DFT results

crystal  symmetry  system  method  remark  result  measured
In2PAs  R-3m  (11-20) surface, 3.9 Å film  LDA  -  DOS within ~0.2 eV of EF 0.266 states/eV per atom  -
TiPtSi2  Pmn21  (100) surface, 8.0 Å film  LDA  doubtful: it includes the strain energy of another functional's geometry  specific surface energy 1.5 J/m²  -
tantalum hemicarbide(001)  Pbcn, No. 60  5.4 Å film  WC  doubtful: it includes the strain energy of another functional's geometry  specific surface energy 3.9 J/m²  -
ordered GeS0.5Se0.5  P21/m, No. 11  2D sheet, 2 layers  PBEsol  -  EA 3.7 eV  -
gallium phosphide  -  -  PBE+D3(BJ)  -  formation energy from the elements -0.4 eV per atom  formation enthalpy -102 kJ/mol (cubic)
LaCu2Ge2  I4/mmm  Au substituting for Cu, 1 in 10  PET-OMat-S (machine-learned potential)  -  substitution energy E_sub -0.1 eV  -
CdMg3Zn2O6  P1, No. 1  -  r2SCAN  doubtful: it includes the strain energy of another functional's geometry  energy of mixing ΔE_mix (reference states: CdZn5O6 and CdMg5O6, both in space group R3) -3.702 meV/atom  -
Zr4Al2CS  P-3m1, No. 164  boron substituting for carbon (B(C)), 1 in 4  PBEsol  -  lattice parameter along the a axis 3.378 Å; length of lattice vector c 14.70 Å; doped-site bond distance d_avg, averaged over the 6 nearest neighbours 2.355 Å; atomic volume change ΔΩ/Ω0 1.108 %  -
ZrSi5C6  R3, No. 146  neutral vacant carbon site (Va(C)) (site 4 of 4), 24-atom cell  PBE  -  mean outward NN displacement Δr around the defect 0.210 Å; greatest distance moved by any host atom 0.281 Å  -
arsenic triselenide  P21/c, No. 14  2D sheet, 1 layer  PBEsol+D3  -  EA 3.9 eV  -
barium carbonate(001)  Pnma, No. 62  13.3 Å film  PBE+D3  doubtful: it includes the strain energy of another functional's geometry  specific surface energy 0.7 J/m²  -
polar orthorhombic zirconia(100)  -  5.3 Å film  PBEsol  -  ionisation energy 7.4 eV  -